Relaxed structures from a DFT study of O2 adsorbed on Ru(10-15) precovered with 1.8 (EtCp) per nm²

They can include metastable forms and reference structures, such as a clean host or a free molecule. Learned potentials proposed many of the starting structures, and made any amorphous part.

A slab (C21H27O2Ru100), relaxed in rev-vdW-DF2 with the first 50 atoms held:
150
Lattice="14.2115 0 0 -6.4626 11.9131 0 0 0 25" pbc="T T F"
Ru 7.378 0.919 6
Ru 6.086 3.301 6
Ru 4.793 5.684 6
Ru 3.501 8.067 6
Ru 2.208 10.449 6
Ru 0.273 0.148 6.134
Ru -1.02 2.53 6.134
Ru -2.312 4.913 6.134
Ru -3.605 7.296 6.134
Ru -4.897 9.678 6.134
Ru 4.793 1.058 6.803
Ru 3.501 3.441 6.803
Ru 2.208 5.824 6.803
Ru 0.916 8.206 6.803
Ru -0.377 10.589 6.803
Ru 11.899 0.287 6.937
Ru 10.607 2.67 6.937
Ru 9.314 5.053 6.937
Ru 8.022 7.435 6.937
Ru 6.729 9.818 6.937
Ru 2.208 1.198 7.607
Ru 0.916 3.581 7.607
Ru -0.377 5.963 7.607
Ru -1.669 8.346 7.607
Ru -2.962 10.729 7.607
Ru 9.314 0.427 7.741
Ru 8.022 2.81 7.741
Ru 6.729 5.192 7.741
Ru 5.437 7.575 7.741
Ru 4.144 9.957 7.741
Ru -0.377 1.338 8.411
Ru -1.669 3.72 8.411
Ru -2.962 6.103 8.411
Ru -4.254 8.485 8.411
Ru -5.547 10.868 8.411
Ru 6.729 0.567 8.544
Ru 5.437 2.949 8.544
Ru 4.144 5.332 8.544
Ru 2.852 7.714 8.544
Ru 1.559 10.097 8.544
Ru 11.25 1.477 9.214
Ru 9.957 3.86 9.214
Ru 8.665 6.242 9.214
Ru 7.372 8.625 9.214
Ru 6.08 11.008 9.214
Ru 4.144 0.706 9.348
Ru 2.852 3.089 9.348
Ru 1.559 5.471 9.348
Ru 0.267 7.854 9.348
Ru -1.026 10.237 9.348
Ru 8.668 1.616 10.01
Ru 7.372 4.005 10.028
Ru 6.086 6.383 10.015
Ru 4.796 8.769 10.007
Ru 3.498 11.149 10.016
Ru 1.579 0.859 10.145
Ru 0.285 3.233 10.14
Ru -1.019 5.615 10.116
Ru -2.316 7.996 10.127
Ru -3.594 10.381 10.129
Ru 6.065 1.761 10.758
Ru 4.783 4.128 10.754
Ru 3.51 6.517 10.775
Ru 2.209 8.902 10.766
Ru 0.913 11.298 10.774
Ru 11.885 3.363 10.934
Ru 10.59 5.735 10.947
Ru 8.026 10.519 10.929
Ru 13.177 0.981 10.956
Ru 9.292 8.133 10.967
Ru 0.887 6.654 11.633
Ru -0.435 9.023 11.6
Ru 10.593 1.109 11.698
Ru 3.513 1.906 11.673
Ru 9.262 3.48 11.726
Ru 2.211 4.266 11.651
Ru 7.984 5.879 11.727
Ru 6.701 8.268 11.721
Ru 5.422 10.658 11.693
Ru -1.682 11.445 11.653
Ru 0.875 2.025 12.344
Ru -0.391 4.427 12.315
Ru -1.712 6.804 12.322
Ru -2.994 9.148 12.339
Ru -4.251 11.56 12.319
Ru 7.94 1.282 12.466
Ru 6.634 3.601 12.491
Ru 5.383 5.984 12.477
Ru 4.124 8.363 12.45
Ru 2.836 10.773 12.542
Ru 12.585 2.265 13.14
Ru 11.295 4.586 13.149
Ru 10.009 6.964 13.095
Ru 7.426 11.693 13.129
Ru 2.885 6.222 13.195
Ru 1.553 8.528 13.215
Ru 8.69 9.361 13.163
Ru 0.297 10.906 13.228
Ru 5.486 1.364 13.403
Ru 4.096 3.864 13.417
C 3.336 10.021 14.725
C 2.74 11.321 14.743
H 4.407 9.835 14.809
H 9.76 0.336 14.869
H 8.229 5.055 14.962
H 6.571 8.595 15.011
C 7.259 9.44 15.005
H -2.468 9.529 14.989
C 6.846 10.846 15.041
H 3.148 0.005 15.081
O 5.237 1.198 15.092
C 11.812 2.377 15.148
H 9.604 2.871 15.095
C 10.631 3.237 15.084
C -1.255 3.259 15.13
O 3.736 3.8 15.088
C -1.775 4.641 15.129
C 2.343 9.009 15.136
C 1.319 11.168 15.107
H 10.278 6.65 15.181
C 11.005 4.605 15.295
H -1.154 5.513 15.339
H 1.403 6.313 15.281
C 1.083 9.739 15.253
H 5.833 11.169 15.282
C -6.173 11.628 15.252
C 8.651 9.371 15.357
C -5.053 10.707 15.382
H -0.253 3.02 15.488
H 0.337 0.73 15.648
H 11.79 1.373 15.574
H 3.673 7.407 15.624
H 7.222 0.014 15.657
H 9.182 8.497 15.725
C 10.131 5.718 15.81
H 0.205 9.329 15.752
C -3.686 11.152 15.784
C 8.648 5.378 15.928
C -2.646 10.055 15.946
C 2.751 7.862 16.038
C 1.697 6.775 16.246
H 8.073 6.253 16.264
H -1.694 10.499 16.269
H 8.49 4.572 16.661
H 0.78 7.179 16.703
H -2.949 9.304 16.694
H -3.796 11.703 16.74
H 10.525 6.043 16.792
H 2.084 5.974 16.891
H 3.038 8.282 17.023

A slab (C21H27O2Ru100), relaxed in rev-vdW-DF2 with the first 50 atoms held:
150
Lattice="14.2115 0 0 -6.4626 11.9131 0 0 0 25" pbc="T T F"
Ru 7.378 0.919 6
Ru 6.086 3.301 6
Ru 4.793 5.684 6
Ru 3.501 8.067 6
Ru 2.208 10.449 6
Ru 0.273 0.148 6.134
Ru -1.02 2.53 6.134
Ru -2.312 4.913 6.134
Ru -3.605 7.296 6.134
Ru -4.897 9.678 6.134
Ru 4.793 1.058 6.803
Ru 3.501 3.441 6.803
Ru 2.208 5.824 6.803
Ru 0.916 8.206 6.803
Ru -0.377 10.589 6.803
Ru 11.899 0.287 6.937
Ru 10.607 2.67 6.937
Ru 9.314 5.053 6.937
Ru 8.022 7.435 6.937
Ru 6.729 9.818 6.937
Ru 2.208 1.198 7.607
Ru 0.916 3.581 7.607
Ru -0.377 5.963 7.607
Ru -1.669 8.346 7.607
Ru -2.962 10.729 7.607
Ru 9.314 0.427 7.741
Ru 8.022 2.81 7.741
Ru 6.729 5.192 7.741
Ru 5.437 7.575 7.741
Ru 4.144 9.957 7.741
Ru -0.377 1.338 8.411
Ru -1.669 3.72 8.411
Ru -2.962 6.103 8.411
Ru -4.254 8.485 8.411
Ru -5.547 10.868 8.411
Ru 6.729 0.567 8.544
Ru 5.437 2.949 8.544
Ru 4.144 5.332 8.544
Ru 2.852 7.714 8.544
Ru 1.559 10.097 8.544
Ru 11.25 1.477 9.214
Ru 9.957 3.86 9.214
Ru 8.665 6.242 9.214
Ru 7.372 8.625 9.214
Ru 6.08 11.008 9.214
Ru 4.144 0.706 9.348
Ru 2.852 3.089 9.348
Ru 1.559 5.471 9.348
Ru 0.267 7.854 9.348
Ru -1.026 10.237 9.348
Ru 8.668 1.616 10.01
Ru 7.372 4.005 10.028
Ru 6.086 6.383 10.015
Ru 4.796 8.769 10.007
Ru 3.498 11.149 10.016
Ru 1.579 0.859 10.145
Ru 0.284 3.233 10.14
Ru -1.019 5.615 10.116
Ru -2.316 7.996 10.128
Ru -3.594 10.381 10.129
Ru 6.064 1.761 10.758
Ru 4.783 4.128 10.754
Ru 3.51 6.517 10.775
Ru 2.21 8.902 10.765
Ru 0.913 11.297 10.774
Ru 11.885 3.363 10.935
Ru 10.59 5.735 10.947
Ru 8.027 10.519 10.928
Ru 13.177 0.982 10.957
Ru 9.292 8.133 10.967
Ru 0.887 6.654 11.633
Ru -0.436 9.023 11.601
Ru 10.592 1.109 11.698
Ru 3.513 1.906 11.674
Ru 9.262 3.48 11.726
Ru 2.21 4.266 11.651
Ru 7.984 5.879 11.727
Ru 6.7 8.267 11.721
Ru 5.422 10.658 11.693
Ru -1.682 11.445 11.654
Ru 0.875 2.025 12.345
Ru -0.392 4.427 12.315
Ru -1.712 6.804 12.323
Ru -2.994 9.148 12.339
Ru -4.251 11.56 12.319
Ru 7.94 1.282 12.466
Ru 6.634 3.601 12.491
Ru 5.383 5.984 12.477
Ru 4.125 8.363 12.451
Ru 2.835 10.772 12.54
Ru 12.585 2.265 13.141
Ru 11.294 4.586 13.149
Ru 10.008 6.964 13.095
Ru 7.424 11.693 13.13
Ru 2.885 6.222 13.195
Ru 1.548 8.527 13.213
Ru 8.687 9.361 13.162
Ru 0.299 10.907 13.229
Ru 5.487 1.365 13.403
Ru 4.096 3.864 13.417
C 3.332 9.992 14.728
C 2.756 11.302 14.741
H 4.401 9.789 14.81
H 9.791 0.307 14.869
H 8.219 5.032 14.96
H 6.591 8.582 15.017
C 7.27 9.434 15.005
H -2.472 9.56 15.002
C 6.839 10.836 15.039
H 3.131 0.033 15.065
O 5.243 1.201 15.093
C 11.818 2.373 15.15
H 9.607 2.854 15.094
C 10.631 3.225 15.085
C -1.255 3.262 15.131
O 3.733 3.801 15.087
C -1.782 4.641 15.13
C 2.324 8.997 15.14
C 1.333 11.17 15.105
H 10.258 6.636 15.185
C 10.997 4.596 15.294
H -1.167 5.516 15.344
H 1.307 6.335 15.29
C 1.075 9.747 15.255
H 5.821 11.146 15.272
C -6.19 11.632 15.256
C 8.662 9.383 15.357
C -5.059 10.726 15.387
H -0.251 3.029 15.487
H 11.802 1.369 15.577
H 3.615 7.356 15.608
H 7.246 0.027 15.652
H 0.305 0.734 15.652
H 9.206 8.516 15.726
C 10.116 5.703 15.812
H 0.19 9.35 15.753
C -3.696 11.187 15.78
C 8.635 5.355 15.928
C 2.71 7.837 16.035
C -2.647 10.099 15.953
H 8.055 6.226 16.265
C 1.627 6.781 16.253
H -1.697 10.556 16.262
H 8.481 4.546 16.658
H 0.73 7.21 16.728
H -2.94 9.358 16.714
H -3.807 11.752 16.727
H 10.509 6.027 16.796
H 2 5.966 16.889
H 3.022 8.245 17.017

A slab (C21H27O2Ru100), relaxed in rev-vdW-DF2 with the first 50 atoms held:
150
Lattice="14.2115 0 0 -6.4626 11.9131 0 0 0 25" pbc="T T F"
Ru 7.378 0.919 6
Ru 6.086 3.301 6
Ru 4.793 5.684 6
Ru 3.501 8.067 6
Ru 2.208 10.449 6
Ru 0.273 0.148 6.134
Ru -1.02 2.53 6.134
Ru -2.312 4.913 6.134
Ru -3.605 7.296 6.134
Ru -4.897 9.678 6.134
Ru 4.793 1.058 6.803
Ru 3.501 3.441 6.803
Ru 2.208 5.824 6.803
Ru 0.916 8.206 6.803
Ru -0.377 10.589 6.803
Ru 11.899 0.287 6.937
Ru 10.607 2.67 6.937
Ru 9.314 5.053 6.937
Ru 8.022 7.435 6.937
Ru 6.729 9.818 6.937
Ru 2.208 1.198 7.607
Ru 0.916 3.581 7.607
Ru -0.377 5.963 7.607
Ru -1.669 8.346 7.607
Ru -2.962 10.729 7.607
Ru 9.314 0.427 7.741
Ru 8.022 2.81 7.741
Ru 6.729 5.192 7.741
Ru 5.437 7.575 7.741
Ru 4.144 9.957 7.741
Ru -0.377 1.338 8.411
Ru -1.669 3.72 8.411
Ru -2.962 6.103 8.411
Ru -4.254 8.485 8.411
Ru -5.547 10.868 8.411
Ru 6.729 0.567 8.544
Ru 5.437 2.949 8.544
Ru 4.144 5.332 8.544
Ru 2.852 7.714 8.544
Ru 1.559 10.097 8.544
Ru 11.25 1.477 9.214
Ru 9.957 3.86 9.214
Ru 8.665 6.242 9.214
Ru 7.372 8.625 9.214
Ru 6.08 11.008 9.214
Ru 4.144 0.706 9.348
Ru 2.852 3.089 9.348
Ru 1.559 5.471 9.348
Ru 0.267 7.854 9.348
Ru -1.026 10.237 9.348
Ru 8.666 1.617 10.017
Ru 7.371 4.002 10.024
Ru 6.082 6.385 10.006
Ru 4.795 8.774 10.011
Ru 3.503 11.149 10.022
Ru 1.586 0.853 10.14
Ru 0.286 3.231 10.124
Ru -1.016 5.617 10.131
Ru -2.313 7.989 10.132
Ru -3.595 10.384 10.126
Ru 6.064 1.76 10.76
Ru 4.783 4.128 10.755
Ru 3.51 6.516 10.774
Ru 2.204 8.911 10.773
Ru 0.908 11.302 10.75
Ru 11.892 3.365 10.933
Ru 9.297 8.13 10.94
Ru 8.006 10.508 10.945
Ru 13.172 0.991 10.956
Ru 10.583 5.74 10.959
Ru 0.886 6.654 11.646
Ru -0.421 9.012 11.615
Ru -1.69 11.438 11.649
Ru 10.588 1.118 11.709
Ru 3.515 1.908 11.671
Ru 9.258 3.482 11.723
Ru 2.219 4.26 11.655
Ru 7.986 5.871 11.713
Ru 6.695 8.267 11.715
Ru 5.43 10.652 11.716
Ru 0.9 2.004 12.329
Ru -0.381 4.415 12.314
Ru -1.703 6.776 12.337
Ru -2.98 9.172 12.321
Ru -4.303 11.552 12.332
Ru 4.118 8.364 12.447
Ru 7.929 1.274 12.477
Ru 6.646 3.593 12.489
Ru 5.394 6.003 12.474
Ru 2.797 10.769 12.515
Ru 11.32 4.521 13.129
Ru 8.715 9.345 13.141
Ru 7.429 11.733 13.086
Ru 12.603 2.2 13.158
Ru 2.873 6.218 13.201
Ru 9.998 6.987 13.157
Ru 0.247 10.867 13.212
Ru 1.596 8.539 13.269
Ru 5.439 1.358 13.403
Ru 4.133 3.878 13.402
H 6.418 6.761 14.601
C 3.146 10.659 14.696
H 4.182 10.973 14.845
C 2.024 11.56 14.848
H 8.557 0.734 14.944
H 10.426 1.385 14.979
H 1.336 1.788 15.043
C 11.166 2.177 14.98
C 10.838 3.603 15.04
H 0.83 4.28 14.995
H 7.752 4.704 15.048
O 5.163 1.181 15.083
O 3.931 3.89 15.106
C -3.674 8.063 15.102
H 4.532 8.231 15.118
C -4.464 9.309 15.111
C 2.682 9.308 15.104
C -2.122 4.304 15.209
C 12.544 2.003 15.328
C -1.054 3.295 15.307
H 9.844 3.955 15.321
H 2.578 6.502 15.314
C 9.627 6.966 15.309
C 8.29 7.49 15.318
H -2.607 8.039 15.324
C 8.363 8.931 15.271
C 0.864 10.818 15.273
C 1.275 9.422 15.374
H -4.039 10.276 15.379
C 7.045 6.698 15.53
H -1.995 5.302 15.635
H 7.556 9.579 15.616
H 13.016 1.08 15.667
C 0.351 3.607 15.733
H 9.891 5.986 15.696
C 3.651 8.365 15.777
H 0.02 11.269 15.8
C 7.25 5.229 15.881
H 0.679 8.668 15.89
C 1.234 2.387 15.968
H 6.284 4.73 16.039
C 3.091 7.007 16.172
H 2.247 2.688 16.261
H 6.439 7.206 16.303
H 3.869 6.32 16.529
H 0.816 1.732 16.749
H 0.282 4.204 16.664
H 4.031 8.872 16.688
H 7.858 5.107 16.791
H 2.312 7.095 16.946

A slab (C21H27O2Ru100), relaxed in rev-vdW-DF2 with the first 50 atoms held:
150
Lattice="14.2115 0 0 -6.4626 11.9131 0 0 0 25" pbc="T T F"
Ru 7.378 0.919 6
Ru 6.086 3.301 6
Ru 4.793 5.684 6
Ru 3.501 8.067 6
Ru 2.208 10.449 6
Ru 0.273 0.148 6.134
Ru -1.02 2.53 6.134
Ru -2.312 4.913 6.134
Ru -3.605 7.296 6.134
Ru -4.897 9.678 6.134
Ru 4.793 1.058 6.803
Ru 3.501 3.441 6.803
Ru 2.208 5.824 6.803
Ru 0.916 8.206 6.803
Ru -0.377 10.589 6.803
Ru 11.899 0.287 6.937
Ru 10.607 2.67 6.937
Ru 9.314 5.053 6.937
Ru 8.022 7.435 6.937
Ru 6.729 9.818 6.937
Ru 2.208 1.198 7.607
Ru 0.916 3.581 7.607
Ru -0.377 5.963 7.607
Ru -1.669 8.346 7.607
Ru -2.962 10.729 7.607
Ru 9.314 0.427 7.741
Ru 8.022 2.81 7.741
Ru 6.729 5.192 7.741
Ru 5.437 7.575 7.741
Ru 4.144 9.957 7.741
Ru -0.377 1.338 8.411
Ru -1.669 3.72 8.411
Ru -2.962 6.103 8.411
Ru -4.254 8.485 8.411
Ru -5.547 10.868 8.411
Ru 6.729 0.567 8.544
Ru 5.437 2.949 8.544
Ru 4.144 5.332 8.544
Ru 2.852 7.714 8.544
Ru 1.559 10.097 8.544
Ru 11.25 1.477 9.214
Ru 9.957 3.86 9.214
Ru 8.665 6.242 9.214
Ru 7.372 8.625 9.214
Ru 6.08 11.008 9.214
Ru 4.144 0.706 9.348
Ru 2.852 3.089 9.348
Ru 1.559 5.471 9.348
Ru 0.267 7.854 9.348
Ru -1.026 10.237 9.348
Ru 8.666 1.617 10.017
Ru 7.371 4.002 10.024
Ru 6.082 6.385 10.006
Ru 4.795 8.774 10.01
Ru 3.502 11.149 10.023
Ru 1.586 0.853 10.14
Ru 0.286 3.231 10.124
Ru -1.017 5.617 10.131
Ru -2.313 7.989 10.131
Ru -3.595 10.384 10.126
Ru 6.064 1.76 10.76
Ru 4.783 4.128 10.755
Ru 3.51 6.516 10.774
Ru 2.205 8.911 10.774
Ru 0.908 11.302 10.75
Ru 11.893 3.365 10.933
Ru 9.296 8.13 10.94
Ru 8.006 10.508 10.945
Ru 13.172 0.991 10.956
Ru 10.583 5.74 10.959
Ru 0.886 6.654 11.646
Ru -0.422 9.012 11.614
Ru -1.69 11.438 11.648
Ru 10.588 1.119 11.71
Ru 3.515 1.908 11.671
Ru 9.258 3.482 11.723
Ru 2.219 4.26 11.655
Ru 7.986 5.871 11.713
Ru 6.695 8.267 11.715
Ru 5.43 10.652 11.717
Ru 0.9 2.004 12.33
Ru -0.381 4.416 12.314
Ru -1.704 6.776 12.337
Ru -2.981 9.172 12.32
Ru -4.303 11.552 12.332
Ru 4.118 8.364 12.447
Ru 7.929 1.274 12.477
Ru 6.647 3.593 12.489
Ru 5.394 6.004 12.474
Ru 2.797 10.769 12.517
Ru 11.319 4.521 13.129
Ru 8.715 9.345 13.142
Ru 7.429 11.733 13.087
Ru 12.602 2.2 13.158
Ru 2.873 6.219 13.201
Ru 9.998 6.987 13.157
Ru 0.246 10.866 13.211
Ru 1.595 8.539 13.268
Ru 5.44 1.357 13.403
Ru 4.134 3.879 13.401
H 6.414 6.759 14.601
C 3.151 10.644 14.698
H 4.191 10.946 14.847
C 2.041 11.559 14.843
H 8.587 0.732 14.936
H 10.443 1.377 14.988
C 11.175 2.176 14.983
C 10.834 3.6 15.039
H 0.823 4.302 14.986
O 5.161 1.182 15.083
H 1.341 1.815 15.061
O 3.938 3.896 15.106
H 7.745 4.702 15.053
C -3.678 8.058 15.104
H 4.51 8.207 15.144
C -4.466 9.305 15.112
C 2.67 9.299 15.106
C -2.131 4.312 15.21
C 12.555 2.015 15.331
C -1.056 3.312 15.311
H 9.837 3.945 15.316
H 2.545 6.492 15.314
C 9.622 6.963 15.309
C 8.285 7.488 15.318
H -2.611 8.032 15.327
C 8.36 8.929 15.271
C 0.869 10.832 15.267
C 1.263 9.432 15.369
H -4.039 10.271 15.381
C 7.04 6.698 15.531
H -2.014 5.31 15.636
H 7.554 9.579 15.616
H 13.035 1.097 15.672
C 0.347 3.635 15.732
H 9.884 5.981 15.695
C 3.623 8.348 15.793
H 0.033 11.295 15.795
C 7.244 5.229 15.885
H 0.654 8.685 15.883
C 1.235 2.421 15.98
H 6.277 4.732 16.045
C 3.046 6.994 16.18
H 2.246 2.73 16.272
H 6.433 7.208 16.302
H 3.814 6.303 16.55
H 0.276 4.243 16.656
H 3.994 8.852 16.709
H 0.818 1.773 16.767
H 7.853 5.109 16.795
H 2.256 7.089 16.941

A slab (C21H27O2Ru100), relaxed in rev-vdW-DF2 with the first 50 atoms held:
150
Lattice="14.2115 0 0 -6.4626 11.9131 0 0 0 25" pbc="T T F"
Ru 7.378 0.919 6
Ru 6.086 3.301 6
Ru 4.793 5.684 6
Ru 3.501 8.067 6
Ru 2.208 10.449 6
Ru 0.273 0.148 6.134
Ru -1.02 2.53 6.134
Ru -2.312 4.913 6.134
Ru -3.605 7.296 6.134
Ru -4.897 9.678 6.134
Ru 4.793 1.058 6.803
Ru 3.501 3.441 6.803
Ru 2.208 5.824 6.803
Ru 0.916 8.206 6.803
Ru -0.377 10.589 6.803
Ru 11.899 0.287 6.937
Ru 10.607 2.67 6.937
Ru 9.314 5.053 6.937
Ru 8.022 7.435 6.937
Ru 6.729 9.818 6.937
Ru 2.208 1.198 7.607
Ru 0.916 3.581 7.607
Ru -0.377 5.963 7.607
Ru -1.669 8.346 7.607
Ru -2.962 10.729 7.607
Ru 9.314 0.427 7.741
Ru 8.022 2.81 7.741
Ru 6.729 5.192 7.741
Ru 5.437 7.575 7.741
Ru 4.144 9.957 7.741
Ru -0.377 1.338 8.411
Ru -1.669 3.72 8.411
Ru -2.962 6.103 8.411
Ru -4.254 8.485 8.411
Ru -5.547 10.868 8.411
Ru 6.729 0.567 8.544
Ru 5.437 2.949 8.544
Ru 4.144 5.332 8.544
Ru 2.852 7.714 8.544
Ru 1.559 10.097 8.544
Ru 11.25 1.477 9.214
Ru 9.957 3.86 9.214
Ru 8.665 6.242 9.214
Ru 7.372 8.625 9.214
Ru 6.08 11.008 9.214
Ru 4.144 0.706 9.348
Ru 2.852 3.089 9.348
Ru 1.559 5.471 9.348
Ru 0.267 7.854 9.348
Ru -1.026 10.237 9.348
Ru 8.673 1.62 10.01
Ru 7.374 4.004 10.021
Ru 6.086 6.386 10.012
Ru 4.793 8.772 10.006
Ru 3.503 11.151 10
Ru 1.567 0.843 10.124
Ru 0.274 3.238 10.125
Ru -1.013 5.612 10.132
Ru -2.299 7.994 10.126
Ru -3.602 10.387 10.124
Ru 6.084 1.762 10.789
Ru 4.784 4.149 10.768
Ru 3.498 6.53 10.792
Ru 2.211 8.908 10.792
Ru 0.913 11.289 10.793
Ru 13.18 0.978 10.935
Ru 9.314 8.136 10.926
Ru 11.876 3.373 10.966
Ru 10.591 5.741 10.972
Ru 8.006 10.506 10.959
Ru 3.457 1.865 11.608
Ru 2.186 4.267 11.631
Ru -0.392 9.044 11.648
Ru -1.693 11.419 11.64
Ru 10.579 1.12 11.708
Ru 9.296 3.502 11.709
Ru 8.011 5.896 11.704
Ru 0.898 6.647 11.656
Ru 6.703 8.263 11.717
Ru 5.42 10.639 11.709
Ru 0.901 2.035 12.31
Ru -0.395 4.402 12.329
Ru -1.681 6.792 12.326
Ru -2.955 9.192 12.302
Ru -4.294 11.556 12.332
Ru 7.999 1.221 12.457
Ru 6.695 3.643 12.543
Ru 5.379 6.04 12.466
Ru 4.1 8.387 12.471
Ru 2.809 10.774 12.476
Ru 12.602 2.164 13.133
Ru 9.992 7.015 13.136
Ru 8.733 9.323 13.135
Ru 7.412 11.755 13.148
Ru 4.106 3.772 13.227
Ru 11.284 4.574 13.174
Ru 2.881 6.221 13.228
Ru 1.611 8.584 13.229
Ru 0.326 10.944 13.227
Ru 5.462 1.396 13.264
H 4.003 11.091 14.494
C 7.118 3.371 14.729
C 6.194 4.469 14.761
H 6.49 5.519 14.844
H -2.084 9.964 14.777
H 8.194 3.485 14.872
O 10.419 4.233 14.911
C 0.122 0.778 15.137
C -0.589 2.07 15.133
C 6.363 2.154 15.098
O -2.455 4.726 15.108
C 8.873 7.084 15.076
H -1.074 7.657 15.131
C 8.225 8.398 15.08
H 9.39 1.312 15.241
C 4.867 4.01 15.189
H 8.363 6.135 15.225
C 12.044 0.369 15.291
C 12.218 1.789 15.271
C 4.984 2.55 15.287
C -3.937 7.281 15.326
H 7.157 8.538 15.251
C -4.949 9.382 15.289
C 6.877 11.656 15.274
H 1.176 0.686 15.401
H -0.125 3.021 15.389
H 2.043 4.243 15.356
C -3.689 8.683 15.379
H 11.449 2.508 15.542
C 4.296 11.559 15.474
H 6.828 1.323 15.631
H -3.219 6.504 15.593
C -2.369 9.331 15.649
H 7.035 10.645 15.64
H 3.956 5.877 15.699
H -5.072 10.396 15.66
H 4.244 1.936 15.802
C 9.603 0.509 15.965
C -1.237 8.36 15.966
C 3.999 4.845 16.108
H -0.294 8.905 16.124
H 4.462 10.691 16.136
H 2.233 11.808 16.067
C 2.582 4.311 16.317
H -2.509 10.056 16.474
H 2.589 3.308 16.772
H 9.825 0.974 16.938
H -1.452 7.768 16.868
H 2.009 4.974 16.981
H 4.508 4.932 17.088
